With ωB97X-D3(BJ), we obtain for the abstraction reaction InF3 + GeH3 → InF2 + GeH3F in the gas phase a net atomic charge of In in the first product by Hirshfeld partitioning of 0.71 e, a r_Ge–F (new bond in product 2) of 1.75 Å, a MBO of the newly formed Ge–F bond in product 2 of 0.92 and a Hirshfeld charge at the Ge center of the second product of 0.41 e.